DFT-HSE06 run on diamond cubic elemental silicon (Fd-3m, No. 227), substitutional tellurium dopant (Te(Si)), charge +1, 1 unpaired electron (remark: from a small supercell, whose images affect the defect strongly) finished: on-site force constant of Te along the softest direction = 8.9 eV/Å², intermediate principal on-site spring constant k_mid of tellurium = 8.9 eV/Å², Te self-force constant along the stiffest principal axis = 9.7 eV/Å²
DFT-r2SCAN run on zinc-blende InAs (F-43m), Te on As's site, charge +1 (remark: the host's gap nearly or wholly closes in this functional) finished: onsite force constant Φii of the tellurium atom along any direction = 6.6 eV/Å²